HSE06@PBE run on ordered ZnS0.5Se0.5 in P3m1 finished: computed smallest direct gap = 2.584 eV